crystal & symmetry & theory & gap slope with pressure [meV/GPa] & computed gap slope with log volume [eV] & computed least direct gap slope with log volume [eV] & hydrostatic bulk modulus [GPa] \\
\hline
BaTiF6 & R-3m & r2SCAN meta-GGA & 3.5 & -0.20 & -0.36 & 59.0 \\